DFT results

When free carriers (electrons) in ordered GeSe$_{0.5}$S$_{0.5}$ (Pmc2$_{1}$, No. 26) is calculated with HSE06 with spin–orbit coupling, the S (600 K, doping 1e+18 cm⁻³) is -659 μV K⁻¹, the S (600 K, doping 1e+19 cm⁻³) is -461 μV K⁻¹, the S (600 K, doping 1e+20 cm⁻³) is -266 μV K⁻¹ and the S (600 K, doping 1e+21 cm⁻³) is -96 μV K⁻¹.
We ran DFT-r2SCAN on Gd3ScO6 (Cmc21) and found that its rms vibrational amplitude of gadolinium along a single axis at T = 0 K is 0.031 angstrom, its rms vibrational amplitude of scandium along a single axis at T = 0 K is 0.040 angstrom and its rms vibrational amplitude of oxygen along a single axis at T = 0 K is 0.057 angstrom.
When Sn$_{3}$IrS$_{8}$ (tin iridium sulfide) (C2/m, No. 12) (T = 600 K) is calculated with r²SCAN+rVV10 (remark: metallic, and in good metals electrons carry most of the heat; the lattice part leaves out scattering by electrons, so may be too high), the κ$_{ph}$ is 4.3 W/mK, the phonon thermal conductivity of the isotopically pure crystal is 4.3 W/mK, the polycrystalline lattice thermal conductivity (100 nm grain size) is 3.0 W/mK, the lattice thermal diffusivity (D$_{lat}$) is 2.2 mm²/s, the isochoric heat capacity Cv is 1.91 MJ/(m³ K) and the mode-heat-capacity-weighted average anharmonic linewidth as a percentage of frequency is 3.2.
We ran r²SCAN with spin–orbit coupling on free carriers (electrons) in scandium dioxide (C2/m, No. 12) and found that its S (600 K, doping 1e+18 cm⁻³) is -766 μV K⁻¹, its S (600 K, doping 1e+19 cm⁻³) is -568 μV K⁻¹, its S (600 K, doping 1e+20 cm⁻³) is -370 μV K⁻¹ and its S (600 K, doping 1e+21 cm⁻³) is -178 μV K⁻¹.
When half-Heusler TiPdSn (F$\bar{4}$3m, No. 216) is calculated with DFT-r2SCAN, the constant-volume specific heat capacity at 298 K is 0.258 J/(g K).
We ran r²SCAN+rVV10 on rock-salt ScBi (Fm-3m) and found that its distance between the nearest scandium and bismuth atoms is 2.99 angstrom.
When electrons in CaMg2CrN4 (Pmn21) is calculated with HSE06 with spin–orbit coupling, the S (900 K, doping 1e+18 cm⁻³) is -820 μV K⁻¹, the S (900 K, doping 1e+19 cm⁻³) is -622 μV K⁻¹, the S (900 K, doping 1e+20 cm⁻³) is -423 μV K⁻¹ and the S (900 K, doping 1e+21 cm⁻³) is -226 μV K⁻¹.
We ran r²SCAN with spin–orbit coupling on free carriers (electrons) in NbSe$_{2}$Br$_{2}$ (P$\bar{1}$, No. 2) (remark: The undoped crystal's own electrons and holes change the coefficient by 10 μV/K or more up to 10¹⁸ per cm³ at 900 K, and the second set's often at heavier doping and lower temperature too. Those values hang on the gap, and on giving electrons and holes the same relaxation time. r2SCAN usually makes a gap too narrow. HSE06 gives these bands a gap of 1.84 eV) and found that its S (900 K, doping 1e+18 cm⁻³) is -628 μV K⁻¹, its S (900 K, doping 1e+19 cm⁻³) is -536 μV K⁻¹, its S (900 K, doping 1e+20 cm⁻³) is -340 μV K⁻¹ and its S (900 K, doping 1e+21 cm⁻³) is -144 μV K⁻¹.
We ran r²SCAN+U on Ta$_{2}$VO$_{6}$ (tantalum vanadium oxide) (C2/m, No. 12) (T = 600 K) and found that its wavenumber below which vibrational modes carry 50% of the heat current is 63 1/cm and its wavenumber below which vibrational modes carry 90% of the heat current is 447 1/cm.
We ran HSE06 with spin–orbit coupling on free carriers (electrons) in rutile magnesium fluoride (P4$_{2}$/mnm, No. 136) and found that its S (300 K, doping 1e+18 cm⁻³) is -412 μV K⁻¹, its S (300 K, doping 1e+19 cm⁻³) is -221 μV K⁻¹ and its S (300 K, doping 1e+20 cm⁻³) is -72 μV K⁻¹.
When BaGaF$_{5}$ (barium gallium fluoride) (P2$_{1}$2$_{1}$2$_{1}$, No. 19) is calculated with DFT-r2SCAN, the high-frequency dielectric constant is 2.33, the vibrational part of the static dielectric constant is 6.68, the n is 1.53, the Δn is 0.019, the normal-incidence reflectance below the band gap is 0.044 and the electronic polarizability is 7.16 Å³ per formula unit.
When Chevrel phase CeMo$_{6}$S$_{8}$ (T = 300 K) is calculated with DFT-r2SCAN (remark: metallic, and in good metals electrons carry most of the heat; the lattice part leaves out scattering by electrons, so may be too high), the intragrain lattice thermal conductivity along a for a grain size of 100 nm is 2.1 W/mK, the grain-interior phonon thermal conductivity parallel to b at 100 nm grain size is 2.1 W/mK and the c-axis lattice thermal conductivity of a single 100 nm grain is 2.8 W/mK.
When stannite-type copper cobalt tin selenide (T = 300 K) is calculated with DFT-r2SCAN, the phonon frequency below which 50% of the heat is carried for a grain size of 100 nm is 49 1/cm and the phonon frequency below which 90% of the heat is carried for a grain size of 100 nm is 96 1/cm.
We ran r²SCAN with spin–orbit coupling on holes in SrZn2P2 (P-3m1) (remark: The undoped crystal's own electrons and holes change the coefficient by 10 μV/K or more up to 10¹⁸ per cm³ at 900 K, and the second set's often at heavier doping and lower temperature too. Those values hang on the gap, and on giving electrons and holes the same relaxation time. r2SCAN usually makes a gap too narrow. HSE06 gives these bands a gap of 1.45 eV) and found that its S (900 K, doping 1e+18 cm⁻³) is 589 μV K⁻¹, its S (900 K, doping 1e+19 cm⁻³) is 428 μV K⁻¹, its S (900 K, doping 1e+20 cm⁻³) is 240 μV K⁻¹ and its S (900 K, doping 1e+21 cm⁻³) is 96 μV K⁻¹.
We ran DFT-r2SCAN on CaAl$_{12}$Si$_{4}$O$_{27}$ (P$\bar{3}$, No. 147) (T = 300 K) and found that its κ$_{ph}$ is 9.1 W/mK, its phonon thermal conductivity of the isotopically pure crystal is 9.2 W/mK, its polycrystalline lattice thermal conductivity (100 nm grain size) is 6.3 W/mK, its lattice thermal diffusivity (D$_{lat}$) is 3.1 mm²/s, its isochoric heat capacity Cv is 2.92 MJ/(m³ K) and its mode-heat-capacity-weighted average anharmonic linewidth as a percentage of frequency is 1.0.
When Ca$_{5}$Ga$_{2}$As$_{6}$ (calcium gallium arsenide) (Pbam, No. 55) is calculated with HSE06 with spin–orbit coupling, the n$_{i}$(600 K) is 9.2e+16 cm⁻³ and the n$_{i}$(900 K) is 1.6e+18 cm⁻³.